DFT results

Calculations on the (11-20) surface of Pb2SSe [R-3m] (8.5 Å film) with r2SCAN meta-GGA yield an E_vac − E_CBM of 3.34 eV. With revPBE, we obtain for the (0001) surface of α-Ga2O3 [R-3c] (6.8 Å film) an E_vac − E_CBM of 3.97 eV. Measurements on Ga2O3 (C2/m) find an electron affinity of 4 eV. Calculations on a two-dimensional crystal of monoclinic ordered W₀.₅Mo₀.₅O₃ [Pm] (1 monolayer) with DFT (PBE) (remark: doubtful) yield an E_vac − E_CBM of 7.04 eV. With DFT (PBE), we obtain for a two-dimensional crystal of SnBiSbSe₄ (remark: doubtful) an E_vac − E_CBM of 4.99 eV. Calculations on the rhombohedral ordered Mg₀.₅Zn₀.₅O (112̄0) surface [R3m] (slab thickness = 8.2 Å) with WC yield an E_vac − E_CBM of 3.75 eV. With PBE+D3(BJ), we obtain for the (100) surface of orthorhombic NaBiS₂ (sodium bismuth disulfide) [Fdd2] (slab thickness = 9.9 Å) (remark: doubtful) an E_vac − E_CBM of 3.87 eV. Calculations on the trigonal YScAlN₃ (112̄0) surface [P3m1] (slab thickness = 9.5 Å) with DFT-LDA yield an E_vac − E_CBM of 2.58 eV. Calculations on the orthorhombic Si₂P₂S (010) surface [Cmc2₁] (slab thickness = 12.5 Å) with HSE06 hybrid DFT yield an E_vac − E_CBM of 4.08 eV. With r2SCAN+D3(BJ)-ATM, we obtain for a sheet of MoSSe [Pnma] (4 layers) an E_vac − E_CBM of 4.17 eV. With DFT (PBEsol), we obtain for the γ-tin difluoride (001) surface [P4₁2₁2] (slab thickness = 6.2 Å) an E_vac − E_CBM of 2.96 eV. Calculations on a two-dimensional crystal of rhombohedral GeSb₂Se₂Te₂ [R3m] (1 monolayer) with LAK (remark: doubtful) yield an E_vac − E_CBM of 4.86 eV. Calculations on the (100) surface of CsPbBr3 [I4/mcm] (12.5 Å film) with DFT (PBE) yield an E_vac − E_CBM of 3.61 eV. With HSE06@PBE, we obtain for a two-dimensional crystal of trigonal MgCd₂Cl₆ [P3̄1m] (3L) an E_vac − E_CBM of 3.61 eV. Calculations on the (10-10) surface of wurtzite AlN [P63mc] (13.5 Å film) with DFT (PBEsol) yield an E_vac − E_CBM of 2.98 eV. When AlN (P63mc) is measured, the electron affinity is 1.9 eV. Calculations on a sheet of Mo4SeS3Te4 with DFT-LDA (remark: doubtful) yield an E_vac − E_CBM of 4.87 eV. Calculations on a sheet of HfSSe [P3m1] (1 layer) with PBE+D3(BJ) yield an E_vac − E_CBM of 5.00 eV.